DFT results

We ran HSE06@PBE on a sheet of InGaS2 [R3m] (2 layers) (remark: doubtful) and found that its ionization potential is 6.77 eV.